Computed values

With DFT (r2SCAN), we obtain for CaGeO (space group P4/nmm, No. 129) (on the lattice of CaGeN) a computed energy band gap of 0.00 eV. With DFT-PBEsol, we obtain for rock-salt TiC (space group Fm-3m) a mean density of states in a window of roughly ±0.4 eV centred on EF of 0.161 states/eV per atom.